Simulation summary

Cd₂MgZnTe₄ (space group C2) by PBE → a-axis lattice constant 9.167 Å, lattice constant b 12.95 Å, unit cell dimension c 6.482 Å, mass density 5.037 g/cm³, mean distance to the closest neighbouring atom 2.748 Å
HgTe (mercuric telluride) (space group P3₂21), biaxial ε_∥ = +2%, (0001) plane by PBE → a-axis lattice constant 4.850 Å, unit cell dimension c 10.36 Å, mass density 7.748 g/cm³, mean distance to the closest neighbouring atom 2.727 Å, smallest first-neighbour distance of mercury 2.727 Å, longest Hg–X distance (X = first-shell neighbor) 2.727 Å [experimental value: unstrained HgTe (zincblende, F-43m): density 8.21 g/cm³]
Zr₂CN (space group P4/mmm), biaxial ε_∥ = +1.2%, (001) plane by PBE → a-axis lattice constant 3.331 Å, unit cell dimension c 4.627 Å, mass density 6.743 g/cm³, mean distance to the closest neighbouring atom 2.313 Å, smallest first-neighbour distance of nitrogen 2.313 Å, longest N–X distance (X = first-shell neighbor) 2.355 Å
Ge₂Sb₂S₅ (space group Cm), biaxial ε_∥ = -2%, (001) plane by r2SCAN → a-axis lattice constant 12.04 Å, lattice constant b 5.368 Å, unit cell dimension c 8.535 Å, mass density 4.351 g/cm³, mean distance to the closest neighbouring atom 2.486 Å, smallest first-neighbour distance of sulfur 2.403 Å